First-principles data

Within optPBE-vdW, B incorporated on the Ge sublattice (BGe) in chalcopyrite-type ZnGeP₂ (1/8 substitution) (remark: doubtful: it includes the strain energy of another functional's geometry) is found to have a substitution energy of 0.81 eV. Na incorporated on the Ta sublattice (NaTa) (site 1 of 3) in Ta₃Zr₂HfN₆ in P3m1, no. 156 (1/12 substitution) was studied in PET-OMAD-S (machine-learned potential), where its substitution energy equals 2.53 eV. Se incorporated on the Br sublattice (SeBr) (next to 2 Be) in BeCsBr₃ in Cmc2₁, no. 36 (1/18 substitution) was studied in r2SCAN, where its substitution energy equals 2.17 eV. Within r2SCAN+SOC, Pb substituting for Sc (site 3 of 4) in Sc4GaAl2N7 in Cm (1 in 12) (remark: doubtful: it includes the strain energy of another functional's geometry) is found to have a substitution energy of 8.63 eV. Within r2SCAN+SOC, W incorporated on the Sn sublattice (WSn) in Sn₂Ir in Fm-3m, no. 225 (1/16 substitution) (remark: doubtful) is found to have a substitution energy of 0.49 eV. Bi incorporated on the Ge sublattice (BiGe) (site 2 of 3) in Ge₂Si in C222₁, no. 20 (1/32 substitution) was studied in r2SCAN+SOC (remark: doubtful: it includes the strain energy of another functional's geometry), where its substitution energy equals 1.54 eV. Substitutional Pb (PbPt) in Pt (1/27 substitution) was studied in BLYP (remark: doubtful: it includes the strain energy of another functional's geometry), where its substitution energy equals 0.40 eV. Within optPBE-vdW, Bi substituting for Sb in Y2Pt9Sb in P4/mmm (1 in 4) (remark: doubtful: it includes the strain energy of another functional's geometry) is found to have a substitution energy of 0.53 eV.